Calculated properties

crystal & space group & case & theory & remark & result \\
\hline
HfTiS3Se & Cm & N(S) center (site 6 of 6), 1/18 substitution & r2SCAN+D3(BJ) & - & a-axis length 13.31 angstrom; length of lattice vector b 3.528 angstrom; length of lattice vector c 12.28 angstrom; average distance from the impurity site to the 3 nearest atoms 1.959 angstrom; atomic volume change ΔΩ/Ω0 -1.372 % \\
HfZrIr6 & P4/mmm & vanadium-on-Zr substitution, 1/4 substitution & PET-MAD-S 1.6 (machine-learned potential) & - & substitution energy 1.12 eV \\
Ti5Sb & Cmmm & - & DFT-HSE06 & - & DOS near EF (about ±0.2 eV) 0.769 states/eV per atom \\
uranium dodecaboride (UB12) & Fm-3m & (001)-oriented surface, 3.7 Å slab & DFT-HSE06 & - & DOS near EF (about ±0.2 eV) 0.227 states/eV per atom \\
EuCdPb & P63mc & (11-20) surface, 7.5 Å film & DFT-r2SCAN & - & DOS near EF (about ±0.2 eV) 1.242 states/eV per atom; spin polarization around the Fermi energy 73.70 %; largest local magnetic moment (spin contribution) 6.588 Bohr magnetons \\
SrPtAl2 & R-3m & - & MACE-MPA-0 (machine-learned potential) & - & elastic tensor component C44 21.71 GPa; νH 0.289; isotropic aggregate VP 4.455 km s⁻¹; transverse acoustic velocity vT in polycrystalline form 2.426 km s⁻¹; Debye temperature (elastic) 281.3 K \\
Au2Cu8Si & - & film, in (100) orientation,, ca. 13 Å thick, in the ordered crystal's own setting, outermost Au sites occupied by Pt & DFT-PBEsol & doubtful & DOS near EF (about ±0.2 eV) 0.304 states/eV per atom \\
Bi3SbSe6 & P21/m & - & MACE-MPA-0 (machine-learned potential) & - & bulk modulus B 21 GPa \\